crystal	space group	theory	result
NH7ZnP2O8	No. 14	r2SCAN+rVV10	elastic constant (C11) 70.3 GPa; elastic constant (C12) 30.8 GPa; elastic constant (C13) 13.7 GPa; elastic constant (C22) 56.0 GPa; elastic constant (C23) 22.6 GPa; elastic constant (C33) 43.0 GPa
HfZrTiNi2Pd2As4	Pm	DFT (r2SCAN)	quadrupole coupling size (Zr) 13.7 MHz; highest NQR line (Zr) 4.10 MHz; field gradient Vzz (Ti) 0.63 ×10²¹ V/m²; field gradient's asymmetry (Ti) 0.87; quadrupole coupling size (Ti) 3.74 MHz; highest NQR line (Ti) 0.736 MHz
LaCoNi2Ga4	R-3m	DFT (r2SCAN)	states at the Fermi level 0.48 per eV per atom
Ga2Ni3Zr	No. 194	DFT (r2SCAN)	mean Bader charge (Zr) 1.68 e; mean Bader charge (Ni) -0.64 e; mean Bader charge (Ga) 0.12 e